| Formula | Symmetry | Case | Functional | Remark | Result |
|---|---|---|---|---|---|
| AgGeInSe₄ | #82 | at a temperature of 600 K | r²SCAN+rVV10 | - | κ_lat 0.77 W m-1 K-1; lattice thermal conductivity κ_pure of isotopically pure material 0.77 W m-1 K-1; κL at 100 nm grain size 0.59 W m-1 K-1; thermal diffusivity of the lattice 0.52 mm²/s; volumetric specific heat at constant volume 1.50 MJ/(m³ K); heat-capacity-weighted anharmonic linewidth (% of frequency) 5.9 |
| Ba₂ClCo₂F₇ | #11 | at a temperature of 300 K | r²SCAN+U | - | κ_lat 1.2 W m-1 K-1; lattice thermal conductivity κ_pure of isotopically pure material 1.2 W m-1 K-1; κL at 100 nm grain size 1.1 W m-1 K-1; thermal diffusivity of the lattice 0.50 mm²/s; volumetric specific heat at constant volume 2.35 MJ/(m³ K); heat-capacity-weighted anharmonic linewidth (% of frequency) 7.6 |
| AgMgGaTe3 | Cm | at 300 K | r²SCAN+rVV10 | - | κL,a 1.7 W m-1 K-1; LTC along the b-axis 2.5 W m-1 K-1; lattice part of the thermal conductivity along c 1.7 W m-1 K-1 |
| AsMgNi₂O₆ | #1 | at a temperature of 300 K | r²SCAN+U | - | κL,a 16 W m-1 K-1; LTC along the b-axis 16 W m-1 K-1; lattice part of the thermal conductivity along c 15 W m-1 K-1 |
| Cu4MnSi2S7 | C2 | at 600 K | r²SCAN | - | κL,a 2.2 W m-1 K-1; LTC along the b-axis 2.0 W m-1 K-1; lattice part of the thermal conductivity along c 2.1 W m-1 K-1 |
| O₁₁Sr₄Zr₄ | #6 | at a temperature of 300 K | r²SCAN | - | κ_lat 2.5 W m-1 K-1; lattice thermal conductivity κ_pure of isotopically pure material 2.5 W m-1 K-1; κL at 100 nm grain size 2.1 W m-1 K-1; thermal diffusivity of the lattice 1.1 mm²/s; volumetric specific heat at constant volume 2.36 MJ/(m³ K); heat-capacity-weighted anharmonic linewidth (% of frequency) 3.8 |
| CaMgO2 | Pmmn | at 300 K | r²SCAN | - | κL,a 7.7 W m-1 K-1; LTC along the b-axis 5.5 W m-1 K-1; lattice part of the thermal conductivity along c 5.0 W m-1 K-1 |
| Ca₂NiO₆Pt | #14 | at a temperature of 300 K | r²SCAN+U | metallic, and in good metals electrons carry most of the heat; the lattice part leaves out scattering by electrons, so may be too high | κ_lat 4.0 W m-1 K-1; lattice thermal conductivity κ_pure of isotopically pure material 4.0 W m-1 K-1; κL at 100 nm grain size 3.0 W m-1 K-1; thermal diffusivity of the lattice 1.3 mm²/s; volumetric specific heat at constant volume 2.94 MJ/(m³ K); heat-capacity-weighted anharmonic linewidth (% of frequency) 2.6 |
| CdMg₄S₅ | #119 | at a temperature of 600 K | r²SCAN | - | κL,a 6.7 W m-1 K-1; LTC along the b-axis 6.7 W m-1 K-1; lattice part of the thermal conductivity along c 2.8 W m-1 K-1 |
| Ba₃O₉Te₂ | #194 | at a temperature of 300 K | r²SCAN | - | κ_lat 2.1 W m-1 K-1; lattice thermal conductivity κ_pure of isotopically pure material 2.1 W m-1 K-1; κL at 100 nm grain size 1.7 W m-1 K-1; thermal diffusivity of the lattice 0.98 mm²/s; volumetric specific heat at constant volume 2.14 MJ/(m³ K); heat-capacity-weighted anharmonic linewidth (% of frequency) 2.7 |
| CaSe₃Sn | #148 | at a temperature of 600 K | r²SCAN+rVV10 | - | κL,a 1.3 W m-1 K-1; LTC along the b-axis 1.3 W m-1 K-1; lattice part of the thermal conductivity along c 1.2 W m-1 K-1 |
| F₂FeO₈P₂V | #2 | at a temperature of 300 K | r²SCAN+U | - | κL,a 6.7 W m-1 K-1; LTC along the b-axis 5.5 W m-1 K-1; lattice part of the thermal conductivity along c 7.0 W m-1 K-1 |
| CrHfNbO₆ | #102 | at a temperature of 600 K | r²SCAN+U | - | κL,a 3.8 W m-1 K-1; LTC along the b-axis 3.8 W m-1 K-1; lattice part of the thermal conductivity along c 4.7 W m-1 K-1 |
| CaIn₄O₈Sr | #160 | at a temperature of 300 K | r²SCAN | - | κ_lat 5.7 W m-1 K-1; lattice thermal conductivity κ_pure of isotopically pure material 5.8 W m-1 K-1; κL at 100 nm grain size 3.3 W m-1 K-1; thermal diffusivity of the lattice 2.5 mm²/s; volumetric specific heat at constant volume 2.31 MJ/(m³ K); heat-capacity-weighted anharmonic linewidth (% of frequency) 2.0 |
| Hf3Si2 | P4/mbm | at 600 K | r²SCAN | metallic, and in good metals electrons carry most of the heat; by r2SCAN, their part is 21 W/(m K) at 300 K; the lattice part leaves out scattering by electrons, so may be too high | κ_lat 15 W m-1 K-1; lattice thermal conductivity κ_pure of isotopically pure material 16 W m-1 K-1; κL at 100 nm grain size 8.9 W m-1 K-1; thermal diffusivity of the lattice 6.9 mm²/s; volumetric specific heat at constant volume 2.25 MJ/(m³ K); heat-capacity-weighted anharmonic linewidth (% of frequency) 0.51 |
| In₂Mg₃Se₆ | #146 | at a temperature of 600 K | r²SCAN+rVV10 | - | κ_lat 1.6 W m-1 K-1; lattice thermal conductivity κ_pure of isotopically pure material 1.6 W m-1 K-1; κL at 100 nm grain size 1.1 W m-1 K-1; thermal diffusivity of the lattice 1.1 mm²/s; volumetric specific heat at constant volume 1.47 MJ/(m³ K); heat-capacity-weighted anharmonic linewidth (% of frequency) 3.4 |